Crystal; Case; Functional; Remark; ⁶⁷Zn quadrupole coupling C_Q (eQV_zz/h) [MHz]; EFG asymmetry parameter η
amorphous phase of InGaZnO₄ (3 K/ps quench); "Zn atom (bonded to 4 O; 2.47 Å from the defect) at interstitial H (charge -1; as a hydroxyl; nearest metals Ga at 2.4 Å, Zn at 2.5 Å, Ga at 2.5 Å, Zn at 2.7 Å and Zn at 2.8 Å)"; DFT-r2SCAN; "such values missed their lab check; a learned potential made the glass; it may ionize in a larger cell; metals trap two of the electrons, and in HSE06 such forms are almost never as stable as charge +1; includes a lasting rearrangement of the glass"; 24.6; 0.30